DFT results

1. c-BAs, Si$_\text{As}$ center, charge state -1: HSE Si–B distance to the 4 nearest B neighbors 2.03 Å, k$_{stretch}$(Si–B) for the 4 nearest B atoms 9.4 eV/Å²
2. c-BN, Si$_\text{i}$ center, uncharged: HSE (remark: from a small supercell, whose images affect the defect strongly) nearest-neighbor Si–B distance 1.94 Å, Si–B stretching force constant for the nearest B atom 12.1 eV/Å²